Calculated properties

DFT-r2SCAN gives Mo_Sc at the Σ11 (113)[1-10] STGB in L1₂ Al3Sc (boundary loaded with 0.9 solute atoms per nm²) (remark: not checked against measurements) a segregation energy relative to the equivalent site in bulk Al3Sc (negative if bound), most stable site of -0.83 eV.